Q: What does vdW-DF-cx give for WTiO₄ in Pnc2 (remark: doubtful: it includes the strain energy of another functional's geometry)?
A: The E_mix (ref. WO₂ and TiO₂, both Pbcn) is 98.52 meV atom⁻¹.

Task: estimate the OFR2 result for WTi₃O₈ in P2 (remark: doubtful: it includes the strain energy of another functional's geometry).
Answer: E_mix (ref. WO₂ and TiO₂, both Pbcn) 53.24 meV atom⁻¹